Simulation summary

PbCu2GeO4 [#164], pressurized to 4 GPa by DFT-LDA => density of states within about 0.2 eV of the Fermi level 0.348 states/eV per atom
BaPd2Bi2 [P4/mmm] by LDA (VWN) => density of states within about 0.2 eV of the Fermi level 0.528 states/eV per atom
In3Lu [#221] by rev-vdW-DF2 => density of states within about 0.2 eV of the Fermi level 0.412 states/eV per atom
VNiSi [F-43m] by rSCAN => density of states within about 0.2 eV of the Fermi level 1.161 states/eV per atom, mean Fermi velocity 1.418 10⁵ m/s, spin polarisation near the Fermi level 95.76 %, largest spin moment on one atom 0.926 μB
TaNb3N4 [C2/m], at 5 GPa by r2SCAN meta-GGA => density of states within about 0.2 eV of the Fermi level 0.360 states/eV per atom
Cu5Ag2Co [#156] by DFT (PBE) => density of states within about 0.2 eV of the Fermi level 0.491 states/eV per atom, spin polarisation near the Fermi level -37.18 %, largest spin moment on one atom 1.734 μB
Al3Cu2Ir [#42] by DFT (PBEsol) => density of states within about 0.2 eV of the Fermi level 0.327 states/eV per atom
VWSi2 [#25], under biaxial strain of +3.6% in the (010) plane, other dimensions fixed by r²SCAN+rVV10 => density of states within about 0.2 eV of the Fermi level 0.543 states/eV per atom, mean Fermi velocity 3.771 10⁵ m/s, energy relative to the unstrained cell 38.99 meV/atom, mean in-plane stress, positive in tension 11.62 GPa